Q: What does r2SCAN+D3(BJ) give for Cl$_2$HY (P6$_3$/mmc) (+1% uniaxial deformation along [1$\bar{1}$00])?
A: The atomic volume is 19.7 A^3/atom.

Q: What does SevenNet-0 (machine-learned potential) give for Sc3Ti3FeBiSb (P-62c)?
A: The compression modulus is 69 GPa.